At the r²SCAN+rVV10 level, a ferroelectric o-phase (Pca21) ZrO₂ (001) layer between two grounded W (110) contacts (8 cation planes thick, bcc W strained to fit the film, abrupt single-domain model, polarization counted from cubic fluorite, with 1/2 N added for each outermost cation at its top interface, polarized away from the top interface, at the interface that the polarization points away from) (remark: not checked against measurements) shows a number of contacts from film N to electrode W, normalized by interface area of 11.3 per nm², a shortest N(film)–W(electrode) distance of 1.99 Å, a mean separation of film N and electrode W atoms in contact across the interface of 2.08 Å, a number of contacts from film O to electrode W, normalized by interface area of 18.8 per nm², a shortest O(film)–W(electrode) distance of 2.04 Å and a mean separation of film O and electrode W atoms in contact across the interface of 2.17 Å.